Calculated properties

Calculations on K3BiOs2O9 (P-3m1) with r2SCAN yield a magnitude of the Os quadrupole coupling constant of 73.1 MHz and a frequency of the uppermost Os NQR line of 36.5 MHz. With r2SCAN, we obtain for NiCu3 (P63/mmc) a hyperbolic window width of 0.00 eV. Calculations on p-type conduction in C4H14Li2O12P4 (C2/c) with HSE06 + SOC yield a Seebeck coefficient S at T = 900 K and doping concentration 1e+18 cm⁻³ of 789 uV/K, a Seebeck coefficient S at T = 900 K and doping concentration 1e+19 cm⁻³ of 590 uV/K, a Seebeck coefficient S at T = 900 K and doping concentration 1e+20 cm⁻³ of 392 uV/K and a Seebeck coefficient S at T = 900 K and doping concentration 1e+21 cm⁻³ of 192 uV/K. Calculations on SnWO4 (P213) with r2SCAN yield a single-axis rms displacement u_rms (Sn, 0 K) of 0.041 Å, a single-axis rms displacement u_rms (W, 0 K) of 0.034 Å and a single-axis rms displacement u_rms (O, 0 K) of 0.071 Å. With GW (G₀W₀@r2SCAN), we obtain for Ag4CdGe2S7 (Cc) a computed energy gap of 2.15 eV. Calculations on Sc5Co2IrIn2 (P4/mbm) with r2SCAN yield a magnitude of the Ir quadrupole coupling constant of 247 MHz and a frequency of the uppermost Ir NQR line of 124 MHz. With r2SCAN + SOC, we obtain for TiFePd2 (P4/mmm) a Ti orbital moment for magnetization along the c axis of -0.016 μ_B, a Fe orbital moment for magnetization along the c axis of 0.056 μ_B and an orbital contribution to the Fe magnetic moment with spins oriented along the a axis of 0.051 μ_B. With r2SCAN+U+rVV10, we obtain for Rb2Cu2NiCl6 (P-1) an electron m* at 2° relative to the c axis of 12 m_0. With r2SCAN with HSE06 band edges, we obtain for F-terminated diamond (100) contacted by Y3Ge5 (remark: this method failed its lab check) a Schottky barrier height for electrons of 0.40 eV and a Schottky barrier height for holes of 4.89 eV. With r2SCAN+rVV10, we obtain for In2TeS2 (I41md) a single-axis rms displacement u_rms (In, 0 K) of 0.045 Å, a single-axis rms displacement u_rms (Te, 0 K) of 0.051 Å and a single-axis rms displacement u_rms (S, 0 K) of 0.055 Å. Calculations on Cs2TlTa6Cl18 (R-3) with r2SCAN+rVV10 yield a total magnetic moment per atom of 0.00 μB per atom. Calculations on Ti on Nb's site in KNaLaNbO5 (P4/nmm) with r2SCAN with HSE06 band edges (remark: further charges may be stable) yield a transition level ε(+/0) measured from the VBM of 0.99 eV. With r2SCAN, we obtain for the 193Ir Mössbauer spectrum of Ni6IrZn2 (C2/m) a quadrupolar splitting for Ir of 0.74 mm/s, an Ir-site Vzz of 4.77 ×10²¹ V/m² and an Ir quadrupolar asymmetry parameter ηQ of 0.21. Calculations on GdZrAu2Ga2 (P-6m2) with r2SCAN yield an Au-site Vzz of 33.0 ×10²¹ V/m², an Au quadrupolar asymmetry parameter ηQ of 0.00, a magnitude of the Au quadrupole coupling constant of 437 MHz and a frequency of the uppermost Au NQR line of 218 MHz. With r2SCAN+rVV10 and r2SCAN, we obtain for Na2Pt(OH)6 (P-3) a polaron mass for electrons of 3.6 m_0 and a polaronic hole mass of 14 m_0. Calculations on FeCo4Ni8 (C2/m) with r2SCAN + SOC yield a local orbital moment on Fe with [−0.07 0 1] as the spin quantisation axis of 0.050 μ_B and a local orbital moment on Fe with [1 0 0.11] as the spin quantisation axis of 0.051 μ_B. Calculations on a Te-on-Ge antisite in Ge2TeSe (R3m) (site 3a at 0 0 0.17) with DD-RSH-CAM (remark: further charges may be stable) yield a transition level ε(0/2-) measured from the VBM of 0.25 eV and a transition level ε(0/2-) measured down from the CBM of 0.11 eV. Calculations on InAl2Br8 (C2/m) with r2SCAN+rVV10 shifted to the HSE06 gap yield a theoretical maximum power conversion efficiency of a 0.5 μm thick solar cell from direct absorption of 6.9 %. With r2SCAN + SOC, we obtain for Rb3CaMn2F9 (P-3m1) a Mn orbital moment for magnetization along the c axis of 0.002 μ_B and an orbital contribution to the Mn magnetic moment with spins oriented along the a axis of 0.002 μ_B. Calculations on Ba2RhHfO6 (Fm-3m) with HSE06 yield a computed energy gap of 0.57 eV. Calculations on WCo (P63/mmc) with r2SCAN + SOC yield a magnetic anisotropy constant K of -1.19 MJ/m³ and an anisotropy energy E_ani of -0.19 meV per magnetic atom. With r2SCAN+rVV10, we obtain for CsAu2SbSe4 (I222) a magnitude of the Au quadrupole coupling constant of 579 MHz and a frequency of the uppermost Au NQR line of 292 MHz. Calculations on Co3Pd (P63/mmc) with r2SCAN + SOC yield a magnetic anisotropy constant K of -2.73 MJ/m³ and an anisotropy energy E_ani of -0.27 meV per magnetic atom. With DD-RSH-CAM, we obtain for As vacancy in Ga4Sb3As (P-43m) a transition level ε(+/-) measured from the VBM of 0.20 eV and a transition level ε(+/-) measured down from the CBM of 0.27 eV.